Relaxed structures from a DFT study of Co on Mo's site beside an adatom of H in free-standing monolayer 2H-MoS2

They can include metastable forms and reference structures, such as a clean host or a free molecule. Learned potentials proposed many of the starting structures, and made any amorphous part.

A slab (CoHMo35S72, charge -1, net moment 1 μB), relaxed in rev-vdW-DF2:
109
Lattice="19.0201 0 0 -9.5101 16.4719 0 0 0 19" pbc="T T F"
S 3.182 1.836 7.313
S 6.356 1.83 7.342
S 1.577 4.6 7.327
S 4.755 4.589 7.347
S -7.819 15.51 7.279
S -4.683 15.527 7.309
S -0.017 1.825 7.351
S 9.517 1.83 7.373
S 12.669 1.821 7.406
S 15.802 1.8 7.427
S -1.605 4.574 7.353
S 7.926 4.585 7.366
S 11.092 4.579 7.382
S 14.254 4.573 7.392
S -3.174 7.322 7.37
S -0.002 7.324 7.364
S 3.172 7.333 7.365
S 6.34 7.337 7.376
S 9.504 7.335 7.382
S 12.674 7.328 7.378
S -4.752 10.062 7.368
S -1.574 10.062 7.366
S 1.597 10.074 7.378
S 4.762 10.088 7.397
S 7.916 10.088 7.406
S 11.08 10.08 7.386
S -6.325 12.792 7.351
S -3.143 12.794 7.352
S 0.023 12.807 7.375
S 3.195 12.827 7.417
S 9.462 12.842 7.425
S -1.553 15.547 7.356
S 1.603 15.552 7.391
S 6.363 12.861 7.458
S 4.79 15.57 7.456
S 8.145 15.718 7.785
Co 0.509 0.172 8.727
Mo 4.758 2.744 8.894
Mo 7.921 2.746 8.926
Mo 1.572 2.769 8.871
Mo 17.35 2.77 8.938
Mo -3.166 5.501 8.942
Mo -0.003 5.484 8.919
Mo 3.161 5.49 8.917
Mo 6.334 5.495 8.928
Mo 9.504 5.498 8.942
Mo 12.671 5.503 8.949
Mo -4.753 8.24 8.94
Mo -1.585 8.236 8.934
Mo 1.584 8.236 8.935
Mo 4.751 8.238 8.946
Mo 11.093 8.246 8.948
Mo -6.329 10.982 8.938
Mo -3.16 10.976 8.931
Mo 0.005 10.977 8.941
Mo -7.901 13.697 8.92
Mo -4.727 13.719 8.908
Mo -1.572 13.72 8.929
Mo -6.267 16.434 8.854
Mo -3.148 16.464 8.908
Mo 0.002 16.469 8.942
Mo 11.081 2.75 8.955
Mo 14.234 2.756 8.979
Mo 7.92 8.243 8.955
Mo 3.168 10.981 8.965
Mo 6.332 10.987 8.986
Mo 9.509 10.989 8.973
Mo 1.584 13.725 8.963
Mo 4.752 13.736 9.018
Mo 3.151 16.466 8.987
Mo 15.784 0.048 9.088
Mo 7.915 13.711 9.081
S -0.02 1.671 10.319
S 3.159 1.811 10.428
S -7.93 15.6 10.365
S 6.326 1.826 10.475
S 9.489 1.832 10.508
S 12.644 1.843 10.541
S 1.574 4.547 10.479
S -1.576 4.58 10.51
S 4.742 4.56 10.478
S 7.912 4.574 10.497
S 11.083 4.587 10.515
S 14.256 4.607 10.52
S -3.166 7.327 10.509
S 0 7.309 10.493
S 3.161 7.305 10.499
S 6.331 7.312 10.51
S 9.508 7.324 10.514
S 12.68 7.333 10.513
S 4.741 10.049 10.533
S -4.745 10.071 10.505
S -1.583 10.061 10.504
S 1.576 10.054 10.516
S 7.928 10.059 10.538
S 11.11 10.07 10.519
S -6.31 12.823 10.491
S -3.16 12.808 10.492
S -0.009 12.803 10.514
S 3.147 12.8 10.548
S -4.735 15.55 10.471
S -1.588 15.552 10.496
S 1.555 15.552 10.534
S 15.817 1.903 10.576
S 6.311 12.776 10.596
S 9.562 12.812 10.554
S 4.683 15.563 10.603
S 7.86 15.555 10.76
H 7.023 15.056 11.721

A slab (CoHMo35S72, charge -2), relaxed in rev-vdW-DF2:
109
Lattice="19.0201 0 0 -9.5101 16.4719 0 0 0 19" pbc="T T F"
S 3.173 1.832 7.296
S 6.35 1.822 7.329
S -0.018 1.907 7.293
S -1.604 4.606 7.325
S 1.583 4.638 7.296
S 4.752 4.588 7.329
S -0.001 7.347 7.343
S 3.174 7.349 7.345
S -6.323 12.78 7.325
S -3.148 12.798 7.342
S -7.868 15.503 7.293
S -4.701 15.524 7.296
S -1.559 15.546 7.345
S 9.518 1.823 7.36
S 12.678 1.813 7.393
S 15.819 1.79 7.409
S 7.926 4.576 7.351
S 11.096 4.57 7.368
S 14.262 4.568 7.376
S -3.171 7.331 7.352
S 6.338 7.331 7.36
S 9.506 7.325 7.367
S 12.679 7.32 7.364
S -4.746 10.06 7.352
S -1.573 10.073 7.351
S 1.597 10.085 7.362
S 4.76 10.089 7.379
S 7.909 10.073 7.393
S 11.087 10.067 7.375
S 0.023 12.813 7.362
S 3.201 12.829 7.406
S 9.459 12.805 7.409
S 6.371 12.854 7.444
S 1.608 15.55 7.38
S 4.807 15.563 7.444
S 8.212 15.723 7.818
Co 0.533 0.308 8.696
Mo 1.57 2.815 8.838
Mo -6.287 16.424 8.837
Mo 4.749 2.742 8.875
Mo 7.919 2.739 8.911
Mo 11.086 2.742 8.94
Mo 17.356 2.806 8.907
Mo -3.161 5.512 8.924
Mo 0 5.51 8.895
Mo 3.163 5.509 8.895
Mo 6.331 5.489 8.911
Mo 9.506 5.488 8.926
Mo 12.678 5.494 8.932
Mo -4.749 8.24 8.925
Mo -1.584 8.248 8.917
Mo 1.586 8.249 8.917
Mo 4.75 8.242 8.929
Mo 7.918 8.23 8.939
Mo 11.097 8.232 8.932
Mo -6.317 10.978 8.923
Mo -3.159 10.977 8.917
Mo 0.005 10.984 8.927
Mo 11.108 13.628 8.906
Mo -4.739 13.717 8.895
Mo -1.573 13.721 8.917
Mo -3.158 16.456 8.895
Mo 0.002 16.464 8.929
Mo 14.247 2.749 8.96
Mo 3.169 10.983 8.95
Mo 6.324 10.98 8.973
Mo 9.504 10.964 8.96
Mo 1.586 13.725 8.951
Mo 4.763 13.731 9.006
Mo 3.161 16.458 8.973
Mo 15.804 0.035 9.072
Mo 7.933 13.67 9.072
S -0.011 1.738 10.296
S -8.01 15.593 10.296
S 3.142 1.814 10.401
S 6.316 1.822 10.457
S 9.49 1.827 10.492
S 12.656 1.837 10.523
S 15.841 1.9 10.547
S -1.57 4.602 10.489
S 1.576 4.575 10.458
S 4.736 4.559 10.457
S 7.91 4.567 10.48
S 11.088 4.579 10.497
S 14.266 4.601 10.501
S -3.162 7.333 10.493
S 0.002 7.325 10.476
S 3.161 7.316 10.482
S 6.327 7.305 10.492
S 9.509 7.313 10.497
S 12.686 7.324 10.496
S 4.738 10.048 10.52
S 7.919 10.042 10.523
S -4.74 10.067 10.493
S -1.582 10.068 10.49
S 1.577 10.061 10.501
S 11.118 10.054 10.5
S -6.31 12.811 10.488
S -3.166 12.811 10.476
S -0.008 12.807 10.501
S 3.152 12.801 10.534
S 9.566 12.769 10.546
S -4.76 15.549 10.458
S -1.594 15.551 10.482
S 1.561 15.551 10.52
S 6.316 12.764 10.589
S 4.702 15.559 10.589
S 7.898 15.541 10.729
H 7.067 15.061 11.707
